Calculations on the band of the torsion of OH bonded to Si (mixed with the bend of OH bonded to Si; one mode per cell) at the reacting site after the step O-HfI3* + NH3 → O-HfI2(NH2)* + HI (earlier: HfI4 binds at O-H and loses I as HI) on low-cristobalite SiO$_{2}$(101) (single-silanol coverage: 4.9 nm⁻²) (cell covering 1.6 square nanometres) with rev-vdW-DF2 (remark: such values missed their lab check in r2SCAN+rVV10; the product may have lower forms) yield a harmonic wavenumber of 857 cm-1.